Calculated properties

CdIn2Se4 (I-42m) | DFT (PBEsol) | volume per atom: 28 A^3/atom
half-Heusler SnPtZr | SevenNet-l3i5+D3(BJ) (machine-learned potential) | formation energy: -1.0 eV per atom
Ti₃SrBa₂O₉ (P3̄m1) | rigid-ion Morse (force field) | volume per atom: 13 A^3/atom
Al (aluminum) | DFT (PBEsol) | electronic density of states near the Fermi level (within about 0.4 eV): 0.395 states/eV per atom
ilmenite-type lithium niobate, F-for-O substitution, on 1 of 24 sublattice sites | SevenNet-0 (machine-learned potential) | substitutional energy: -1.0 eV
CuCl (copper(I) chloride) (P4₂/ncm), two-dimensional crystal, 2 monolayers | DFT-LDA | VBM depth below vacuum: 6.1 eV
Al₂GaScN₄ (Pm) | r2SCAN meta-GGA | static dielectric constant: 10
NaH (sodium hydride) (I4/mmm), at a (001) biaxial strain of +1% | DFT (PBE) | cell length a: 3.455 Å | unit-cell parameter c: 4.797 Å
IrRuSi₂ (P4/mmm) | r2SCAN meta-GGA | cell length a: 2.989 Å | unit-cell parameter c: 5.736 Å | D_calc: 11.33 g/cm^3 | mean nearest-neighbour distance: 2.548 Å | shortest interatomic contact: 2.542 Å
SnSi₅ (Pm) | MACE-MPA-0 (machine-learned potential) | isotropic shear modulus μ (Hill approximation): 37.05 GPa | Young's modulus (Voigt–Reuss–Hill average): 96.12 GPa | ω_max(Γ) of the simulation cell: 419.3 cm⁻¹
VMnO₄ (Pmn2₁) | DFT (PBE) | magnetization M: 0.7 μ_B/atom
ZnSiN2 (R3m) | DFT (PBEsol) | calculated widest band gap in the vicinity of the Fermi level: 0.718 eV | calculated energy separation between the highest filled and lowest empty states: 0.718 eV
Nb₂TaN₃ (R32) | r2SCAN meta-GGA | formation energy: -1.4 eV per atom
HgZnS2 (P3m1) | DFT-LDA | average electron effective mass: 0.07 m0
WTaS₄ (Pm), two-dimensional crystal, 1 monolayer | r2SCAN+D3(BJ) | electronic density of states near the Fermi level (within about 0.2 eV): 0.379 states/eV per atom
AlB₂N₃(100) surface (Imm2), 4.1 Å thick | DFT (PBE) | calculated band-gap energy: 1.2 eV